Calculated properties

* Sn2SSe3 (P-3m1): LDA ΔEf -0.4 eV per atom
* TiMoInC (P-6m2): BLYP ΔEf -0.4 eV per atom
* magnesium metasilicate (MgSiO3) (Ibam): r²SCAN-L (remark: doubtful: it includes the strain energy of another functional's geometry) ΔEf -2.9 eV per atom; vs expt.: MgSiO3 (enstatite, Pbca): formation enthalpy = -1545.6 kJ/mol (298 K, assessed for consistency with phase equilibria)
* InGa2BSb3P (Cm): LDA ΔEf 0.1 eV per atom
* HfAg2In (F-43m): GGA-PBEsol ΔEf 0.0 eV per atom
* CuGa3Sb2Se2 (P-4m2): HSE ΔEf -0.4 eV per atom
* AgZr6Al (P4/mmm): HSE ΔEf -0.1 eV per atom
* dicopper tin trisulfide (Cu2SnS3) (Imm2): r²SCAN ΔEf -0.4 eV per atom; vs expt.: Cu2SnS3 (phase not stated): formation enthalpy = -242.6 kJ/mol (298 K, EMF)
* ZrMoSi2 (Pmm2): PET-OMAD-S (machine-learned potential) ΔEf -0.4 eV per atom
* BaTa2O6 (P4/mmm): GGA-PBEsol ΔEf -3.0 eV per atom
* TlSiTe3 (C2/m): r²SCAN+rVV10 ΔEf -0.1 eV per atom
* half-Heusler MgAuSn (F-43m): r²SCAN+SOC ΔEf -0.5 eV per atom
* ZrAu5Sb (P4/mmm): r²SCAN ΔEf -0.2 eV per atom
* PbHgSeTe (P3m1): r²SCAN+rVV10 (remark: doubtful: it includes the strain energy of another functional's geometry) ΔEf -0.2 eV per atom
* RaTiO3 (Pm-3m): GGA-PBEsol (remark: doubtful: two programs disagree under PBEsol) ΔEf -3.1 eV per atom
* NbP4 (C2/c): HSE ΔEf -0.4 eV per atom
* C5Ge2Si3 (Imm2): HSE (remark: doubtful: it includes the strain energy of another functional's geometry) ΔEf 0.8 eV per atom
* LuInF4 (C2/c): PET-MAD-S 1.6 (machine-learned potential) ΔEf -3.5 eV per atom
* ordered CsCo2Se1.5S0.5 (Amm2): HSE (remark: doubtful) ΔEf -0.9 eV per atom
* NaLi2SeCl (I4mm): r²SCAN ΔEf -1.6 eV per atom
* LaTeF (P-6m2): GGA-PBEsol ΔEf -2.8 eV per atom
* CsNa2Sb (R-3m): LDA (remark: doubtful: it relaxed to a cell whose proportions differ from the given one's by over 8%) ΔEf -0.5 eV per atom
* potassium magnesium vanadate (KMgVO4) (Cmcm): r²SCAN ΔEf -2.6 eV per atom
* Ti3PtZn2 (P-3m1): r²SCAN ΔEf -0.4 eV per atom
* scrutinyite (lead dioxide): MACE-MPA-0 (machine-learned potential) ΔEf -1.0 eV per atom; vs expt.: formation enthalpy = -63.2 kcal/mol (α, 298 K)
* Mg2Zn3CdSe4Te2 (Cm): HSE ΔEf -0.9 eV per atom
* Sc3O (P6_3/mcm): SevenNet-0 (machine-learned potential) ΔEf -1.5 eV per atom
* Au2CdSiS3Te (Cm): LDA (remark: doubtful: it includes the strain energy of another functional's geometry) ΔEf -0.3 eV per atom
* Al6AsP3Sb2 (P1): PBEsol+D3 (remark: doubtful: it includes the strain energy of another functional's geometry) ΔEf -0.4 eV per atom
* YGaAl2N4 (Pmm2): HSE ΔEf -1.1 eV per atom
* Li2AgAuTiS4 (I222): r²SCAN+D3(BJ) ΔEf -1.1 eV per atom
* ZrCo2Sb2 (I4/mmm): r²SCAN ΔEf 0.0 eV per atom